Computed values

| Formula | Symmetry | Functional | Computed electronic band gap [eV] | lab value |
|---|---|---|---|---|
| BaZnSnSe4 | P31 | r2SCAN meta-GGA | 2.02 | BaZnSnSe4 (orthorhombic): band gap 1.88 eV |